DFT results

Compound; Symmetry; Functional; Result
Cl2 Cs1 F1 Li2; Cmcm; r2SCAN+rVV10; average electron effective mass 0.49 m0
FeCr(PO4)2; P21/m; HSE06 hybrid DFT; "magnitude of the largest Fe magnetic moment within atomic spheres 4.00 μ_B; magnitude of the largest Cr magnetic moment within atomic spheres 2.42 μ_B"
C12H26N6O8; P-1; r2SCAN+rVV10 shifted to the HSE06 gap; "direct absorption onset at α = 1 μm⁻¹ 6.67 eV; theoretical absorption onset energy minus bandgap 0.09 eV; direct absorption onset at α = 10 μm⁻¹ 7.01 eV; 589 nm absorption coefficient due to k-conserving transitions 0.00 per μm; photovoltaic efficiency limit of a 0.5 μm film from direct optical transitions 0.0 %"
Na3 O4 U1; I4/mmm; r2SCAN+U; "density of states effective mass for electrons 12 m0; N_c at 300 K 1.1e+21 cm⁻³; energy separation to the next conduction band of the same spin 0.00 eV; hole density-of-states effective mass 45 m0; hole effective density of states (Nv) at 300 K 7.6e+21 cm⁻³; valence-band separation E_v1 − E_v2 within the VBM spin channel 0.99 eV"